First-principles data

Within GGA-PBE, a v_Mg[0] center (site 2 of 4) in MgS (space group #186) (48-site supercell) is found to have a net magnetic moment of the simulation cell (spin only) of 2 μB and a largest atomic spin magnetic moment of 0.456 μB.
A v_Pt[0] center in Al2CuPt (space group #123) (32-site supercell) was studied in GGA-PBEsol, where its average outward displacement of the defect's nearest neighbors equals -0.022 Å and its greatest distance moved by any host atom equals 0.199 Å.
Within DFT-LDA, Al4LaO12Y3 (space group #229) is found to have a mh* (harmonic average over directions) of 0.780 m₀.
Within revPBE, Li(001) (space group #225) (t_film = 15.1 Å) is found to have an electronic DOS in a window of about ±0.2 eV centered on the Fermi energy of 0.516 states/eV per atom.
Within rev-vdW-DF2, a 2D slab of ordered GeSe0.5Te0.5 (space group #11) (2-layer-thick film) (remark: doubtful: the cells may differ in a second way, such as a distortion that only some of them made, so their differences needn't come from the stated change) is found to have an average layer spacing d_avg of 11.82 Å.
Within PBE+D3(BJ), a Ta_W center (site 1 of 2) in ordered W0.75Mo0.25S2 (space group #187) (11.1% Ta doping) is found to have an a-axis lattice constant of 3.167 Å, a cell length c of 24.03 Å, an average distance from the impurity site to the 6 nearest atoms of 2.438 Å and a ΔV_atom/V_atom of 0.172 %.
Within DFT-LDA, a Cl_S center in SSeV (space group #186) (on 1 of 8 sublattice sites) is found to have an electronic DOS in a window of about ±0.4 eV centered on the Fermi energy of 0.650 states/eV per atom, a spin polarization near EF of -5.56 % and a largest atomic spin magnetic moment of 0.556 μB.
Within rSCAN, a Zn_Ni center (site 2 of 2) in CoNi3Si8 (space group #12) (on 1 of 9 sublattice sites) (remark: doubtful: it includes the strain energy of another functional's geometry) is found to have a ΔE_sub of 3.4 eV.
Within GGA-PBE, a Se_Cl center in vacancy-ordered double perovskite Cl6PtRb2 (4.17% Se doping) is found to have a net magnetic moment of the simulation cell (spin only) of 1 μB and a largest atomic spin magnetic moment of 0.872 μB.
An In_Ge center in A15 GeV3 (space group #223) (on 1 of 8 sublattice sites) was studied in DFT-LDA (remark: doubtful: it includes the strain energy of another functional's geometry), where its ΔE_sub equals 2.0 eV.
Within GGA-PBEsol, a Sr_Ba[0] center in ordered Sr0.5Ba0.5H2 (space group #123) (vs. pure elements, 24 atoms/cell) (remark: doubtful: it includes the strain energy of another functional's geometry) is found to have an E_form of -0.1 eV.
A v_N[0] center (site 3 of 5) in AlN5Sc3Y (space group #160) (30-site supercell) was studied in GGA-PBE, where its average outward displacement of the defect's nearest neighbors equals 0.113 Å and its greatest distance moved by any host atom equals 0.136 Å.
A 2D slab of BN (space group #187) (4-layer-thick film) was studied in DFT-LDA (remark: doubtful), where its valence band maximum below the vacuum level equals 6.2 eV.
Within DFT-LDA, ZrTiO4 (space group P21) is found to have an average volume per atom of 10 Å³ per atom.
As2In3P (space group #44) was studied in SCAN (remark: doubtful: it includes the strain energy of another functional's geometry), where its E_form equals -0.3 eV/atom.
Within RPBE, As2GaIn3N2 (space group #35) is found to have an electronic DOS in a window of about ±0.4 eV centered on the Fermi energy of 0.165 states/eV per atom.